Simulation summary

Mn<sub>12</sub>O<sub>7</sub>F<sub>17</sub> (P1) / r2SCAN+U / volume: 11.6 Å3/atom
LaCuAuGe<sub>2</sub> (I-4m2) / r2SCAN meta-GGA / volume: 19.5 Å3/atom
C<sub>8</sub>HKN<sub>4</sub>O<sub>2</sub> (P2<sub>1</sub>/c) / r2SCAN+rVV10 / volume: 12.5 Å3/atom
PdTaF<sub>6</sub> (C2/m) / r2SCAN+rVV10 / volume: 14.5 Å3/atom
Ce1 K3 La3 Se8 (R-3m) / r2SCAN+rVV10 / volume: 33.5 Å3/atom
Ti<sub>4</sub>Sn<sub>2</sub>CN (P-3m1) / r2SCAN meta-GGA / volume: 14.7 Å3/atom
In3Ga2Sn3 (Immm) / r2SCAN meta-GGA / volume: 24.6 Å3/atom
C<sub>9</sub>H<sub>27</sub>Si<sub>3</sub>Sn (R32) / r2SCAN+rVV10 / volume: 11.4 Å3/atom
Sc5RuPt4 (P4/mmm) / r2SCAN meta-GGA / volume: 17.4 Å3/atom
Br5 Cs1 Pu1 (P-1) / r2SCAN+rVV10 / volume: 36.0 Å3/atom
SrCrC (P4/nmm) / r2SCAN+rVV10 / volume: 19.8 Å3/atom
Hf<sub>6</sub>CoZn<sub>5</sub> (Immm) / r2SCAN meta-GGA / volume: 17.4 Å3/atom
Ba8SrAu6 (R-3) / r2SCAN+rVV10 / volume: 42.5 Å3/atom
NaAuI6 (P-1) / r2SCAN+rVV10 / volume: 40.5 Å3/atom
Ga<sub>2</sub>ZrBr<sub>4</sub>Cl<sub>2</sub> (C2/m) / r2SCAN+rVV10 / volume: 30.1 Å3/atom
SrAg<sub>5</sub>Al<sub>2</sub> (Immm) / r2SCAN meta-GGA / volume: 20.6 Å3/atom